First-principles data

the gas-phase reaction Sn(OMe)2 → SnH(OMe) + HCHO | transition-state theory on r2SCAN-D4//PBE0-D3(BJ) (remark: not checked against measurements; the saddle lies below the separated products) | log10 of the high-pressure-limit unimolecular rate constant k∞ in s⁻¹ at 200 °C -3.2 | log10 of the high-pressure-limit unimolecular rate constant k∞ in s⁻¹ at 300 °C -0.2 | log10 of the high-pressure-limit unimolecular rate constant k∞ in s⁻¹ at 400 °C 1.8
the gas-phase reaction PH2(OEt) → PH2(OH) + C2H4 | transition-state theory on PBE0-D3(BJ) (remark: not checked against measurements) | log10 of the high-pressure-limit unimolecular rate constant k∞ in s⁻¹ at 200 °C -14.5 | log10 of the high-pressure-limit unimolecular rate constant k∞ in s⁻¹ at 300 °C -9.5 | log10 of the high-pressure-limit unimolecular rate constant k∞ in s⁻¹ at 400 °C -6.0